Computed values

Compound & Space group & System & Theory & Mean distance from Mg to 2 O neighbours (for the defect's Mg) [Å] & Net spin moment [μB] \\
\hline
monoclinic ZrO$_2$ & P2$_1$/c & Mg atom occupying a Zr lattice site, C1 geometry, q = -2 & r²SCAN & 2.058 & 0 \\